Simulation summary

Q: What does PBEsol on HSE06 geometries give for V_Zn–N_O in zincite (ZnO) (charge 0, spin 1/2, about C1 symmetry, nucleus: Zn with 4 O at 1.93 to 2.07 Å, 2.9 Å from the atom with the most spin) (remark: this charge is never the stable one)?
A: The quadrupole coupling eQVzz/h of ⁶⁷Zn is 23.7 MHz and the net spin on the atom (in its Voronoi cell) is 0.005 electrons.